Calculated properties

DFT (r2SCAN) run on Ca2CuFeO3S (P4/nmm), (001) surface, ending in half a plane of Cu over S finished: calculated gap at face = 1.07 eV